Crystal	Space group	Case	Method	Density of states within about 0.2 eV of the Fermi level [states/eV per atom]
Ru2CuAl3	Cmmm	at 2.5 GPa	DFT-PBEsol	0.312